Simulation summary

Q: What does LDA give for Ba2BiSbO6 in R-3 (remark: doubtful: it includes the strain energy of another functional's geometry)?
A: The formation enthalpy is -2.3 eV/atom.

Task: estimate the GGA-PBE result for MoPAs in Cm.
Answer: calculated Eg 0.0 eV